At the rev-vdW-DF2 level, an ordered monolayer of the phosphonic acid C2H7O3P (R-PO(OH)2 → RPO3H* + H*, R = ethyl, H* on a surface anion) on bare GaN(10-10) (3.04 molecules per nm², 1 per cell) (remark: this kind of calculation missed its lab check; protons moved, so the layer isn't quite the equation's product) shows a coating thickness t (highest atom of the surface before coating to highest atom of the monolayer, H ignored) of 4.2 Å. According to rev-vdW-DF2, an ordered monolayer of the phosphonic acid C6H7O3P (R-PO(OH)2 → RPO3H* + ½ H2, R = phenyl) on bare CoSi2(111), ending in a Si-Co-Si trilayer (4.1 molecules per nm², 2 per cell) (remark: this kind of calculation missed its lab check; a proton has passed between the heads, so the equation gives their average form; includes a rearrangement of the surface) has a coating thickness t (highest atom of the surface before coating to highest atom of the monolayer, H ignored) of 6.5 Å. At the rev-vdW-DF2 level, an ordered monolayer of the alcohol C10H5F17O (R-OH → RO* + H*, R = 1H,1H,2H,2H-perfluorodecyl, H* on a surface anion) on bare monoclinic HfO2(001) (3.79 molecules per nm², 1 per cell) (remark: this kind of calculation missed its lab check) shows a coating thickness t (highest atom of the surface before coating to highest atom of the monolayer, H ignored) of 13.4 Å. At the rev-vdW-DF2 level, an ordered monolayer of the carboxylic acid C7H5F9O2 (R-COOH → RCOO* + H*, R = 1H,1H,2H,2H-perfluorohexyl, H* on a surface anion) on bare monoclinic WO3(001) (3.69 molecules per nm², 2 per cell) (remark: this kind of calculation missed its lab check; protons moved, so the layer isn't quite the equation's product) shows a coating thickness t (highest atom of the surface before coating to highest atom of the monolayer, H ignored) of 8.2 Å. According to rev-vdW-DF2, an ordered monolayer of the sulfonic acid C10H5F17O3S (R-SO3H → RSO3* + ½ H2, R = 1H,1H,2H,2H-perfluorodecyl) on bare Mo(110) (2.86 molecules per nm², 1 per cell) (remark: this kind of calculation missed its lab check) has a coating thickness t (highest atom of the surface before coating to highest atom of the monolayer, H ignored) of 13.2 Å. According to rev-vdW-DF2, an ordered monolayer of the phosphonic acid C6H6F9O3P (R-PO(OH)2 → RPO3H* + ½ H2, R = 1H,1H,2H,2H-perfluorohexyl) on bare Ag(111) substrate (grafting density 2.32 molecules/nm², 1 per simulation cell) (remark: this kind of calculation missed its lab check) has a coating thickness t (highest atom of the surface before coating to highest atom of the monolayer, H ignored) of 7.9 Å. According to rev-vdW-DF2, an ordered monolayer of the amine C8H19N (R-NH2 → RNH2*, R = octyl) on clean θ-TaN(0001) (Ta-terminated) (grafting density 5.38 molecules/nm², 2 per simulation cell) (remark: this kind of calculation missed its lab check) has a coating thickness t (highest atom of the surface before coating to highest atom of the monolayer, H ignored) of 11.6 Å. According to rev-vdW-DF2, an ordered monolayer of the phosphonic acid C10H6F17O3P (R-PO(OH)2 → RPO3H* + ½ H2, R = 1H,1H,2H,2H-perfluorodecyl) on bare Pt(111) substrate (grafting density 3.75 molecules/nm², 1 per simulation cell) (remark: this kind of calculation missed its lab check) has a coating thickness t (highest atom of the surface before coating to highest atom of the monolayer, H ignored) of 15.4 Å. At the rev-vdW-DF2 level, an ordered monolayer of the thiol C4H10S (R-SH → RS* + ½ H2, R = butyl) on bare Cu(110) (4.46 molecules per nm², 2 per cell) (remark: this kind of calculation missed its lab check; without the metal adatoms that real thiolates bind) shows a coating thickness t (highest atom of the surface before coating to highest atom of the monolayer, H ignored) of 5.6 Å. According to rev-vdW-DF2, an ordered monolayer of the phosphonic acid C6H2F5O3P (R-PO(OH)2 → RPO3H* + ½ H2, R = pentafluorophenyl) on bare Rh(111) substrate (grafting density 2.68 molecules/nm², 1 per simulation cell) (remark: this kind of calculation missed its lab check) has a coating thickness t (highest atom of the surface before coating to highest atom of the monolayer, H ignored) of 8.7 Å. At the rev-vdW-DF2 level, an ordered monolayer of the alcohol C12H26O (R-OH → RO* + H*, R = dodecyl, H* on a surface anion) on uncoated RuO$_2$(110) substrate (grafting density 2.55 molecules/nm², 1 per simulation cell) (remark: this kind of calculation missed its lab check; r2SCAN+rVV10's magnetism here may be an artefact; without spin, though the layer may be magnetic) shows a coating thickness t (highest atom of the surface before coating to highest atom of the monolayer, H ignored) of 7.5 Å. According to rev-vdW-DF2, an ordered monolayer of the sulfonic acid C10H5F17O3S (R-SO3H → RSO3* + ½ H2, R = 1H,1H,2H,2H-perfluorodecyl) on bare Co(0001) substrate (grafting density 3.81 molecules/nm², 2 per simulation cell) (remark: this kind of calculation missed its lab check) has a coating thickness t (highest atom of the surface before coating to highest atom of the monolayer, H ignored) of 15.5 Å. According to rev-vdW-DF2, an ordered monolayer of the amine C8H19N (R-NH2 → RNH2*, R = octyl) on bare hexagonal La$_2$O$_3$(0001) (grafting density 2.99 molecules/nm², 2 per simulation cell) (remark: this kind of calculation missed its lab check) has a coating thickness t (highest atom of the surface before coating to highest atom of the monolayer, H ignored) of 7.5 Å. According to rev-vdW-DF2, an ordered monolayer of the phosphonic acid C11H26NO3P (R-PO(OH)2 → RPO3H* + H*, R = 11-aminoundecyl, H* on a surface anion) on bare rutile TiO2(110) (3.49 molecules per nm², 2 per cell) (remark: this kind of calculation missed its lab check; sensitive to the slab's thickness; protons moved, so the layer isn't quite the equation's product) has a coating thickness t (highest atom of the surface before coating to highest atom of the monolayer, H ignored) of 11.3 Å. At the rev-vdW-DF2 level, an ordered monolayer of the phosphonic acid C18H39O3P (R-PO(OH)2 → RPO3H* + ½ H2, R = octadecyl) on clean β-Mo$_2$N(001) slab (grafting density 3.69 molecules/nm², 2 per simulation cell) (remark: this kind of calculation missed its lab check; r2SCAN+rVV10's magnetism here may be an artefact; protons moved, so the layer isn't quite the equation's product) shows a coating thickness t (highest atom of the surface before coating to highest atom of the monolayer, H ignored) of 18.4 Å. According to rev-vdW-DF2, an ordered monolayer of the phosphonic acid C7H9O3P (R-PO(OH)2 → RPO3H* + ½ H2, R = benzyl) on bare Ir(111) substrate (grafting density 5.24 molecules/nm², 2 per simulation cell) (remark: this kind of calculation missed its lab check) has a coating thickness t (highest atom of the surface before coating to highest atom of the monolayer, H ignored) of 8.4 Å. According to rev-vdW-DF2, an ordered monolayer of the thiol C6H6S (R-SH → RS* + ½ H2, R = phenyl) on bare Ti(0001) (3.85 molecules per nm², 2 per cell) (remark: this kind of calculation missed its lab check; r2SCAN+rVV10's magnetism here may be an artefact; a ring has leant over, and binds through its carbons; a packing with broken molecules is lower, so the layer may not last; without spin, though the layer may be magnetic) has a coating thickness t (highest atom of the surface before coating to highest atom of the monolayer, H ignored) of 4.1 Å. According to rev-vdW-DF2, an ordered monolayer of the amine C8H19N (R-NH2 → RNH2*, R = octyl) on bare Ni(111) substrate (grafting density 5.5 molecules/nm², 2 per simulation cell) (remark: this kind of calculation missed its lab check; not every molecule is bonded to the surface) has a coating thickness t (highest atom of the surface before coating to highest atom of the monolayer, H ignored) of 11.9 Å. At the rev-vdW-DF2 level, an ordered monolayer of the thiol C10H5F17S (R-SH → RS* + ½ H2, R = 1H,1H,2H,2H-perfluorodecyl) on bare ZrN(100) (3.18 molecules per nm², 2 per cell) (remark: this kind of calculation missed its lab check) shows a coating thickness t (highest atom of the surface before coating to highest atom of the monolayer, H ignored) of 13.4 Å. At the rev-vdW-DF2 level, an ordered monolayer of the phosphonic acid C7H9O3P (R-PO(OH)2 → RPO3H* + H*, R = benzyl, H* on a surface anion) on uncoated AlN(10$\bar{1}$0) substrate (grafting density 4.32 molecules/nm², 2 per simulation cell) (remark: this kind of calculation missed its lab check; protons moved, so the layer isn't quite the equation's product; the molecules pull a cation off the surface, and may etch it) shows a coating thickness t (highest atom of the surface before coating to highest atom of the monolayer, H ignored) of 8.1 Å. At the rev-vdW-DF2 level, an ordered monolayer of the carboxylic acid C7H5F9O2 (R-COOH → RCOO* + ½ H2, R = 1H,1H,2H,2H-perfluorohexyl) on uncoated TiN(100) substrate (grafting density 3.74 molecules/nm², 2 per simulation cell) (remark: this kind of calculation missed its lab check) shows a coating thickness t (highest atom of the surface before coating to highest atom of the monolayer, H ignored) of 10.4 Å. At the rev-vdW-DF2 level, an ordered monolayer of the silanetriol C10H7F17O3Si (O-H* + R-Si(OH)3 → O-Si(OH)2R* + H2O, R = 1H,1H,2H,2H-perfluorodecyl) on 4H-SiC(0001), with one OH on each top Si atom (3.05 molecules per nm², 1 per cell) (remark: this kind of calculation missed its lab check; on the hexagonally stacked one of this polytype's two terraces; the silanes aren't cross-linked; the reference surface relaxed to a lower form) shows a coating thickness t (highest atom of the surface before coating to highest atom of the monolayer, H ignored) of 13.7 Å. According to rev-vdW-DF2, an ordered monolayer of the phosphonic acid C8H19O3P (R-PO(OH)2 → RPO3H* + ½ H2, R = octyl) on bare Pd(111) substrate (grafting density 5.09 molecules/nm², 1 per simulation cell) (remark: this kind of calculation missed its lab check; r2SCAN+rVV10's magnetism here may be an artefact) has a coating thickness t (highest atom of the surface before coating to highest atom of the monolayer, H ignored) of 11.8 Å. At the rev-vdW-DF2 level, an ordered monolayer of the phosphonic acid C18H39O3P (R-PO(OH)2 → RPO3H* + H*, R = octadecyl, H* on a surface anion) on clean β-Ga$_2$O$_3$(010) slab (grafting density 4.37 molecules/nm², 3 per simulation cell) (remark: this kind of calculation missed its lab check; protons moved, so the layer isn't quite the equation's product) shows a coating thickness t (highest atom of the surface before coating to highest atom of the monolayer, H ignored) of 21.1 Å.